{"compound": "diamond (C)", "system": "V_C-V_C, charge -1, spin 1/2, about Cs symmetry, nucleus: C with 3 C at 1.50 Å, with the most spin, mean of 2 alike", "method": "PBEsol on HSE06 geometries", "remark": "may be spin-contaminated", "isotropic ¹³C hyperfine coupling constant [MHz]": 174, "b(¹³C) (where A∥ = a + 2b) [MHz]": 36.7, "N↑ − N↓ in the atom's Voronoi cell [electrons]": 0.355}
{"compound": "4H-SiC", "system": "Pt_Si, 4H polytype, charge -2, spin 1, on the hexagonal site of Si, about C3v symmetry, nucleus: C with 3 Si at 1.82 to 1.83 Å and 1 Pt at 2.09 Å, 2.09 Å from the atom with the most spin, mean of 3 alike", "method": "r2SCAN on HSE06 geometries", "remark": "the ground state is unsure; in a test radical the isotropic part was over 25% off the all-electron value", "isotropic ¹³C hyperfine coupling constant [MHz]": 17.9, "b(¹³C) (where A∥ = a + 2b) [MHz]": 8.66}